DFT results

LDA on r2SCAN+rVV10 geometries run on B in place of Al paired with Sc in place of Al at the 180° domain wall on (11-20) in wurtzite AlN, the armchair inversion boundary, charge 0, defect at (0.333, 0.667, 0) and (-0.667, -0.333, 0) of the non-polar parent's cell, one defect per 107 Å² of wall (remark: not checked against measurements) finished: binding energy to the wall (positive if they attract) = 0.231 eV, size of its energy difference between the two domains = 0.000 eV
r2SCAN+rVV10 run on MeOH adsorbed on α-quartz SiO2(0001) with 9.7 geminal silanols per nm², coverage 0.70 per nm², intact (remark: this method missed its lab check) finished: adsorption energy (negative if bound) = -0.65 eV
HSE06 on r2SCAN geometries run on amorphous phase of InGaZnO4 (270 K/ps quench), Ga atom (neighbours O at 1.80, 1.83 and 1.90 Å; nearest metal In at 2.95 Å; 1.83 Å from the defect) with the most spin in its sphere at an O vacancy (charge +1; the missing O was bonded to 2 In and 1 Ga; nearest metals Ga at 1.8 Å, In at 2.0 Å, In at 2.5 Å, Ga at 3.5 Å and In at 3.5 Å) (remark: a learned potential made the glass; this form is never the stable one in HSE06) finished: net s spin on the atom (in its PAW sphere) = 0.115 electrons, net p spin on the atom (in its PAW sphere) = 0.115 electrons, net d spin on the atom (in its PAW sphere) = 0.007 electrons
transition-state theory on rev-vdW-DF2//r2SCAN+rVV10 (no better than guessing on published processes) run on unpassivated Ge(100) with a p(2×2) asymmetric-dimer structure compared to a-SiO2 with 4.1 OH sites per square nanometer, initial uptake of GeH4 with no inhibitor, precursor at 10 Pa (remark: this method missed its lab check on sticking probabilities; first steps on ideal surfaces, not a film's selectivity; one patch of a glass that a learned potential made; the limits are for a further step that takes 1 s or no time; the reference surface relaxed to a lower form; the slab has a lower form; this approach missed its lab check on selectivity; uptake on bare Ge may be too low) finished: lower limit of log10 of the uptake rate on bare Ge over that on SiO2 (400 °C) = 6.1, lower limit of log10 of the uptake rate on bare Ge over that on SiO2 (500 °C) = 3.8, lower limit of log10 of the uptake rate on bare Ge over that on SiO2 (600 °C) = 2.0, upper limit of log10 of the uptake rate on bare Ge over that on SiO2 (400 °C) = 8.2, upper limit of log10 of the uptake rate on bare Ge over that on SiO2 (500 °C) = 7.2, upper limit of log10 of the uptake rate on bare Ge over that on SiO2 (600 °C) = 6.5
transition-state theory on ωB97M-V//r2SCAN+rVV10 run on Si(111) capped by a monolayer of H, one on each topmost Si, etch step (*Si)GeF3 + HF(g) + H2O(g) → *SiH + GeF4(g) + H2O(g) (HF breaking the last Ge-Si back bond, with H2O as the proton's relay), 1.15 nm² cell (remark: r2SCAN+rVV10 missed its lab check on barriers) finished: log10 of the rate constant of crossing the barrier in s⁻¹ (from the adsorbed state, 25 °C) = -24.2, log10 of the rate constant of crossing the barrier in s⁻¹ (from the adsorbed state, 250 °C) = -9.1, log10 of the rate constant of crossing the barrier in s⁻¹ (from the adsorbed state, 600 °C) = -1.0
r2SCAN-D4//ωB97X-D3(BJ) run on the gas-phase dissociative ionization e⁻ + Co(NH2)(chd) → Co(NH2)⁺ + chd + 2 e⁻, chd: 1,3-cyclohexadiene (remark: not checked against measurements; a ground state's spin is unsure) finished: thermochemical threshold energy at 0 K = 9.53 eV
DFT-LDA run on wurtzite Al0.75Sc0.25N with Ge on 6.25% of the cation sites and compensating vacancies on 2.08% of the cation sites, stress-free, one quasi-random Al32Sc12Ge3N48 cell, uniform polarization reversal through the layered hexagonal structure (remark: the same calculation in r2SCAN+rVV10 missed its lab check; real films switch at far lower fields) finished: intrinsic coercive field from the path's steepest slope (forward) = 14.9 MV/cm, intrinsic coercive field from the path's steepest slope (backward) = 14.9 MV/cm
transition-state theory on r2SCAN+rVV10 run on amorphous HfO2 film surface with an areal OH density of 6.7/nm², (cyclopentadienyl)tris(dimethylamido)hafnium adsorbed on a full inhibitor layer of butanoic acid (bound by nPrCOOH + OH* → C4H7O2* + H2O; 5.0 per nm²), less one molecule per cell,, 1.19 nm² cell (remark: not checked against measurements; one patch of a glass that a learned potential made; with estimated vibrations) finished: Arrhenius activation energy of molecular desorption (250 °C) = 0.86 eV, log10 of the prefactor of molecular desorption in s⁻¹ (250 °C) = 19.1, log10 of the rate constant of molecular desorption in s⁻¹ (150 °C) = 8.8, log10 of the rate constant of molecular desorption in s⁻¹ (250 °C) = 10.8, log10 of the rate constant of molecular desorption in s⁻¹ (350 °C) = 12.1
BEEF-vdW on rescaled rev-vdW-DF2 geometries run on one Sb atom filling a monovacancy 4.0 Å beneath the Rh(110) surface (remark: the same calculation in rev-vdW-DF2 missed its lab check on pure metals) finished: substitution energy (Sb taken from gaseous SbH3 minus 3/2 H2, Rh returned to solid Rh) = -1.93 eV, segregation energy (from the like site 5.2 Å deep, negative if this site is favored) = -0.06 eV
HSE06 + Boltzmann transport with a constant mean free path run on LaIr4B4 (space group P42/n), r2SCAN structure (remark: not checked against measurements) finished: transverse orbital magnetoresistance Δρ/ρ (averaged over three axes, with field times mean free path at 100 T nm) = 2.5 %, transverse orbital magnetoresistance Δρ/ρ (averaged over three axes, with field times mean free path at 1000 T nm) = 61 %, longitudinal orbital magnetoresistance Δρ/ρ (averaged over three axes, with field times mean free path at 100 T nm) = 1.2 %, longitudinal orbital magnetoresistance Δρ/ρ (averaged over three axes, with field times mean free path at 1000 T nm) = 35 %
r2SCAN+rVV10 run on MgO in the rock-salt structure with Be occupying 4 of the 16 Mg sites in the cell, one quasi-random cell, (001) film at 0% biaxial strain, space group P1 (remark: not checked against measurements) finished: share of O in the valence band edge = 0.97, share of O in the conduction band edge = 0.51, share of Mg in the conduction band edge = 0.33, share of Be in the conduction band edge = 0.16
r2SCAN+rVV10 run on P21/c monoclinic phase of Hf0.5Zr0.5O2 with Ga dopants on 3.12% of cation sites and Ta co-dopants on 3.12%, stress-free, one quasi-random Hf15Zr15GaTaO64 cell (remark: not checked against measurements) finished: mean optical permittivity = 4.75
rev-vdW-DF2 run on splitting of cyclo[CH(SiI2)CHCHCHCH] into cyclo[CH(SiI)CHCHCHCH] and atomic iodine on silicon-terminated tetragonal MoSi2(112) (all species adsorbed) (remark: this method missed its lab check; the surface itself rearranges) finished: activation barrier from the adsorbed reactant = 0.48 eV
r²SCAN run on a-InZnO (In:Zn = 1:3), Zn atom (bonded to 4 O; 3.12 Å from the defect) at an O vacancy holding one H (charge -1; as H on metal; the missing O was bonded to 1 In and 3 Zn; nearest metals Zn at 2.0 Å, Zn at 2.1 Å, Zn at 2.4 Å, In at 2.5 Å and Zn at 3.1 Å) (remark: such values missed their lab check; a learned potential made the glass; it may ionize in a larger cell; metals trap two of the electrons, and in HSE06 such forms are almost never as stable as charge +1; includes a lasting rearrangement of the glass; the sign means little, as η is near 1) finished: quadrupole coupling C_Q of ⁶⁷Zn = -16.7 MHz, field-gradient asymmetry η = 0.94
scalar-relativistic Hartree-Fock run on two-atom system of uncharged H and Ag in free space, lowest electronic state found, relative to the separate atoms (remark: not checked against measurements) finished: interaction energy (0.6 Å apart) = 57.59 eV, interaction energy (0.7 Å apart) = 32.32 eV, interaction energy (0.8 Å apart) = 18.59 eV, interaction energy (0.9 Å apart) = 10.72 eV, interaction energy (1 Å apart) = 6.011 eV, interaction energy (1.1 Å apart) = 3.099 eV
ωB97M-V//ωB97X-D3(BJ) run on bond scission in a free Rh(CO)(NO) molecule to form Rh(CO) and NO (remark: not checked against measurements; unsure, as CCSD(T) disagrees) finished: bond dissociation energy at 0 K = 1.76 eV
B3LYP-D4/C-PCM run on intermediate in the aqueous cleavage of the Ge-H bond of Ge(SiH3)2F-H (a cluster model of SiGe) by water, 3 further explicit waters, in pure water, associative path; at this point: adduct finished: Ge-H distance (bond to the leaving group) = 1.535 Å, Ge-O distance (new bond) = 2.507 Å, angle between the new bond and the bond to the leaving group = 78 degrees
r²SCAN run on InGaZnO4 (R3m) doped with aluminum to 7.7×10²⁰ atoms/cm³ (6.25% of the zinc sites), crystal with Ga and Zn in separate layers, periodic array of neutral dopants, at the undoped r2SCAN lattice, no spin-orbit coupling (remark: the same calculation in HSE06 missed its lab check) finished: Fermi level above the valence band edge = 2.773 eV, rise of the absorption edge = 1.032 eV, optical effective mass of the electrons = 0.392 m_e, unscreened plasma energy = 1.64 eV
harmonic transition-state theory on rev-vdW-DF2 run on reaction Mo(CH2CHCH2)Cp(CO)2* → Mo(CH2CHCH2)(CO)2* + (Cp)* on Mo(110) precovered with 4.6 NH per nm², 1.75 nm² cell (remark: this method missed its lab check on clean surfaces' barriers; a lower path may have been missed; only an estimate, as no saddle converged; may be too fast, as any rise to the separated fragments isn't counted; DFT didn't follow the whole path) finished: log10 of the forward rate constant in s⁻¹ (200 °C) = -9.3, log10 of the forward rate constant in s⁻¹ (300 °C) = -5.4, log10 of the forward rate constant in s⁻¹ (400 °C) = -2.6, log10 of the reaction probability per collision from the gas (300 °C, if the layer doesn't block it) = 0.0
r2SCAN+rVV10 run on amorphous HfF4 (a-HfF4), reaction Hf* + 4 F* + 3 CH4(g) → Hf vacancy + HfF(CH3)3(g) + 3 HF(g) at a top Hf atom (originally bonded to 6 F), 1.39 nm² cell (remark: this method missed its lab check on which materials etch; one site of one small amorphous model) finished: overall reaction energy per atom removed = 10.23 eV
rev-vdW-DF2 run on the reaction NH3* + I* → NH2* + HI* on Si-terminated IrSi(011) (axes b < a < c) (remark: this method missed its lab check) finished: activation barrier from the separately adsorbed reactants = 1.52 eV
r2SCAN on rescaled PBEsol geometries run on CoAl (space group Pm-3m), freestanding 2.4 nm (110) film, 12 atomic layers, 300 K, current along [1-10] (remark: not checked against measurements) finished: ballistic conductance per width (Fermi level shifted by -0.2 eV) = 12.1 G₀/nm, ballistic conductance per width (Fermi level shifted by -0.1 eV) = 11.5 G₀/nm, ballistic conductance per width (Fermi level shifted by +0.1 eV) = 10.9 G₀/nm, ballistic conductance per width (Fermi level shifted by +0.2 eV) = 13.8 G₀/nm
r²SCAN run on wurtzite ZnO, diffusion of O-site N via O vacancies, path: the lowest for long-range travel within one plane, charge +1 (remark: not checked against measurements) finished: migration barrier = 1.52 eV
r²SCAN run on a-InZnO (In:Zn = 1:2), O atom (bonded to 2 In and 2 Zn; 2.83 Å from the defect) at interstitial H (charge +1; as a hydroxyl; nearest metals Zn at 2.5 Å, Zn at 2.6 Å, In at 2.6 Å, In at 2.6 Å and Zn at 2.8 Å) (remark: such values missed their lab check; a learned potential made the glass) finished: quadrupole coupling C_Q of ¹⁷O = 1.59 MHz, field-gradient asymmetry η = 0.12
rev-vdW-DF2 with HSE06 band edges run on 4H-SiC, substitutional Co on the Si site, on the 2b site with 4 C neighbours at a mean 1.89 Å, with the pure elements as reservoirs (remark: not checked against measurements) finished: formation energy with Fermi level in mid gap = 3.97 eV, most stable charge with Fermi level in mid gap = 0.00 e
HSE run on SrCu2Ge2 (space group I4/mmm), r2SCAN structure finished: mean Fermi velocity = 10.4 ×10⁵ m/s
PBEsol ΔSCF on r2SCAN+rVV10 geometries run on pristine Ru(0001), N atom (bonded to 2 C and Si, and to Ru of the surface; one of 3 alike) of intact adsorbed SiH(NMe2)3, coverage 0.99 per nm² (remark: not checked against measurements; at best metastable, as a reacted form is lower) finished: core-level N 1s binding-energy shift (relative to N bonded to 2 C and Si in gaseous SiH(NMe2)3, after adding the adsorbate-free surface's work function) = 1.03 eV
ωB97X-D3(BJ) run on gaseous IrCl(NH2), name: amidochloroiridium (remark: a ground state's spin is unsure) finished: Hirshfeld charge on the Ir atom = 0.17 e, Hirshfeld charge on the Cl atom = -0.21 e, Hirshfeld charge on the amido ligand = 0.04 e, Hirshfeld spin population on the Ir atom = 1.00, Hirshfeld spin population on the Cl atom = 0.03, Hirshfeld spin population on the amido ligand = -0.03
GGA-PBEsol run on wurtzite AlN with Lu on 16.7% of the cation sites, (0001) film at +1% biaxial strain, one quasi-random Al40Lu8N48 cell, single domain (remark: not checked against measurements) finished: elastic constant C11 = 302 GPa, elastic constant C12 = 128 GPa, elastic constant C13 = 118 GPa, elastic constant C33 = 244 GPa, elastic constant C44 = 101 GPa
r2SCAN+rVV10//rev-vdW-DF2 run on the reaction Co(CO)2(NO)* → Co(CO)2* + NO* on Co/Si-terminated CoSi2(110) (remark: the same calculation in rev-vdW-DF2 missed its lab check) finished: activation barrier from the adsorbed reactant = 0.61 eV
RPBE//rev-vdW-DF2 run on CH3OH + F → CH3O + HF reaction with all species adsorbed on W(110) (remark: not checked against measurements) finished: reaction energy (each species adsorbed separately) = 0.23 eV
r2SCAN+rVV10 run on free-standing (111) slab of polar orthorhombic (Pca21) Hf0.5Zr0.5O2 with 5 cation layers, polar axis c, Hf and Zr in alternate planes, in-plane lattice relaxed, with areas as cut, bare (remark: not checked against measurements) finished: mean bond length in cation layer 1 (counted from the polarization's positive face) = 2.110 Å, mean bond length in cation layer 2 (counted from the polarization's positive face) = 2.123 Å, mean bond length in cation layer 3 (counted from the polarization's positive face) = 2.124 Å, mean bond length in cation layer 4 (counted from the polarization's positive face) = 2.125 Å, mean bond length in cation layer 5 (counted from the polarization's positive face) = 2.107 Å